## monoclinic strontium ruthenium oxide (SrRuO3) (P2_1/m)
DFT-HSE06 results
calculated smallest direct band-gap energy E_g,dir: 2.67 eV

## monoclinic Na3Tl(PO4)2 (C2/m)
DFT-HSE06 results
calculated smallest direct band-gap energy E_g,dir: 3.93 eV
calculated band gap with SOC: 3.62 eV
calculated smallest direct gap including spin–orbit coupling (SOC): 3.94 eV

## rhombohedral calcium tin iodide (CaSn2I6) (R-3m)
DFT-HSE06 results
calculated smallest direct band-gap energy E_g,dir: 2.54 eV
calculated band gap with SOC: 2.32 eV
calculated smallest direct gap including spin–orbit coupling (SOC): 2.32 eV

## orthorhombic Cs8P2S (Immm)
DFT-HSE06 results
calculated smallest direct band-gap energy E_g,dir: 1.42 eV
calculated band gap with SOC: 1.14 eV

## triclinic calcium chromium oxide (Ca5Cr3O13) (P1)
r2SCAN+U results
calculated smallest direct band-gap energy E_g,dir: 0.33 eV

## orthorhombic potassium sodium aluminum phosphide (KNa2AlP2) (Ibam)
DFT-HSE06 results
calculated smallest direct band-gap energy E_g,dir: 1.93 eV
calculated band gap with SOC: 1.81 eV

## tetragonal Cd2SnGeP4 (I-4)
DFT-HSE06 results
calculated smallest direct band-gap energy E_g,dir: 1.40 eV
calculated band gap with SOC: 1.39 eV
calculated smallest direct gap including spin–orbit coupling (SOC): 1.39 eV

## tetragonal Cs2WBr2F4 (I4/mmm)
DFT-HSE06 results
calculated smallest direct band-gap energy E_g,dir: 2.47 eV

## orthorhombic cesium sodium chloride (CsNa2Cl3) (Immm)
r2SCAN+rVV10 results
calculated smallest direct band-gap energy E_g,dir: 5.38 eV

## haydeeite (Cu3Mg(OH)6Cl2)
DFT-HSE06 results
calculated smallest direct band-gap energy E_g,dir: 4.04 eV

## triclinic Mn2(CO3)3 (P1)
DFT-HSE06 results
calculated smallest direct band-gap energy E_g,dir: 2.41 eV

## K2HgNp3O12 (C2/m)
DFT-HSE06 results
calculated smallest direct band-gap energy E_g,dir: 2.70 eV

## trigonal silver neptunium selenide (Ag2NpSe3) (P31m)
DFT-HSE06 results
calculated smallest direct band-gap energy E_g,dir: 1.69 eV

## Na10Be4Si4O17 (P-43m)
GW (G0W0@r2SCAN) results
calculated smallest direct band-gap energy E_g,dir: 8.19 eV
quasiparticle renormalization factor Z at the VBM: 0.81
renormalisation factor Z at the conduction-band minimum: 0.88

## monoclinic zinc tungsten oxide (Zn2WO4) (C2/c)
DFT-HSE06 results
calculated smallest direct band-gap energy E_g,dir: 1.91 eV
calculated band gap with SOC: 1.82 eV

## triclinic C5H4Br13Cu5N (P-1)
r2SCAN+rVV10 results
calculated smallest direct band-gap energy E_g,dir: 0.65 eV